DFT results

* Hf0.5Zr0.5O2:Be (3.12 cat%) in the monoclinic P21/c phase with compensating V_O on 1.56% of sites, zero stress, one Zr16Hf15BeO63 special quasirandom structure (SQS): r2SCAN+rVV10 (remark: not checked against measurements) relative energy with respect to the ferroelectric Pca2_1 phase -40.1 meV per formula unit
* Hf0.5Zr0.5O2:Yb (18.8 cat%) in the monoclinic P21/c phase with compensating V_O on 4.69% of sites, zero stress, one Hf13Zr13Yb6O61 special quasirandom structure (SQS): DFT (PBEsol) (remark: not checked against measurements; the polar phase is strongly distorted; the monoclinic phase is strongly distorted) relative energy with respect to the ferroelectric Pca2_1 phase -25.3 meV per formula unit
* antipolar orthorhombic ZrO2 (Pbca) with 3.12 cat.% Al, 3.12 cat.% Gd and charge-compensating oxygen vacancies (1.56% of O sites), zero stress, one Zr30AlGdO63 special quasirandom structure (SQS): DFT (PBEsol) (remark: not checked against measurements) relative energy with respect to the ferroelectric Pca2_1 phase -11.2 meV per formula unit
* Hf0.5Zr0.5O2 with the monoclinic P21/c structure and dual cation substitution by In (12.5%) and Nb (12.5%), zero stress, one Hf12Zr12In4Nb4O64 special quasirandom structure (SQS): HSE06 on r2SCAN+rVV10 geometries (remark: not checked against measurements) relative energy with respect to the ferroelectric Pca2_1 phase -51.9 meV per formula unit
* tetragonal (P42/nmc) ZrO2 with Ba on 3.12% of the cation sites and compensating vacancies on 1.56% of the O sites, stress-free, one quasi-random Zr31BaO63 cell: r2SCAN+rVV10 (remark: this method missed its lab check) relative energy with respect to the ferroelectric Pca2_1 phase 27.5 meV per formula unit
* tetragonal (P42/nmc) Hf0.5Zr0.5O2 with La on 6.25% of the cation sites, Y on 6.25% of the cation sites and compensating vacancies on 3.12% of the O sites, stress-free, one quasi-random Hf14Zr14La2Y2O62 cell: r2SCAN+rVV10 (remark: this method missed its lab check) relative energy with respect to the ferroelectric Pca2_1 phase -11.7 meV per formula unit
* Ti-substituted ZrO2 with the tetragonal P42/nmc structure and an Ti cation fraction of 6.25%, zero stress, one Zr30Ti2O64 special quasirandom structure (SQS): r2SCAN meta-GGA (remark: the same calculation in r2SCAN+rVV10 missed its lab check) relative energy with respect to the ferroelectric Pca2_1 phase 19.3 meV per formula unit
* non-polar orthorhombic Hf0.25Zr0.75O2 (space group Pbcn), zero stress, one Zr24Hf8O64 special quasirandom structure (SQS): r2SCAN meta-GGA (remark: not checked against measurements) relative energy with respect to the ferroelectric Pca2_1 phase 59.0 meV per formula unit
* antipolar orthorhombic (Pbca) HfO2 doped with 3.12 cat.% Ni, charge-compensated by oxygen vacancies on 1.56% of the O sites, zero stress, one Hf31NiO63 special quasirandom structure (SQS): r2SCAN+rVV10 (remark: not checked against measurements) relative energy with respect to the ferroelectric Pca2_1 phase -11.8 meV per formula unit
* monoclinic (P21/c) ZrO2 with Ce on 6.25% of the cation sites, stress-free, one quasi-random Zr30Ce2O64 cell: HSE06 on r2SCAN+rVV10 geometries (remark: not checked against measurements) relative energy with respect to the ferroelectric Pca2_1 phase -49.5 meV per formula unit
* antipolar orthorhombic Hf0.5Zr0.5O2 (Pbca) with 6.25 cat.% La, 3.12 cat.% Ge and charge-compensating oxygen vacancies (1.56% of O sites), zero stress, one Zr15Hf14La2GeO63 special quasirandom structure (SQS): r2SCAN+rVV10 (remark: not checked against measurements) relative energy with respect to the ferroelectric Pca2_1 phase -13.1 meV per formula unit
* Ti-doped orthorhombic Pbcn Hf0.5Zr0.5O2 with 25% of cation sites doped, zero stress, one Hf12Zr12Ti8O64 special quasirandom structure (SQS): HSE06 on r2SCAN+rVV10 geometries (remark: not checked against measurements) relative energy with respect to the ferroelectric Pca2_1 phase -64.9 meV per formula unit
* antipolar orthorhombic (Pbca) HfO2 with Ti on 9.38% of the cation sites, stress-free, one quasi-random Hf29Ti3O64 cell: r2SCAN meta-GGA (remark: not checked against measurements) relative energy with respect to the ferroelectric Pca2_1 phase -9.1 meV per formula unit
* tetragonal (P42/nmc) ZrO2 with La on 12.5% of the cation sites and Ta on 12.5% of the cation sites, stress-free, one quasi-random Zr24La4Ta4O64 cell: r2SCAN meta-GGA (remark: the same calculation in r2SCAN+rVV10 missed its lab check; the polar phase is strongly distorted) relative energy with respect to the ferroelectric Pca2_1 phase -27.2 meV per formula unit
* monoclinic (P21/c) HfO2 with Er on 6.25% of the cation sites and compensating vacancies on 1.56% of the O sites, stress-free, one quasi-random Hf30Er2O63 cell: r2SCAN+rVV10 (remark: not checked against measurements) relative energy with respect to the ferroelectric Pca2_1 phase -35.0 meV per formula unit
* tetragonal (P42/nmc) Hf0.5Zr0.5O2 doped with Nb on 12.5% of the cation sites and charge-compensating vacancies on 3.12% of the cation sites, zero stress, one Zr14Hf13Nb4O64 special quasirandom structure (SQS): r2SCAN+rVV10 (remark: this method missed its lab check; the tetragonal cell is distorted, and is tetragonal only on average) relative energy with respect to the ferroelectric Pca2_1 phase 32.7 meV per formula unit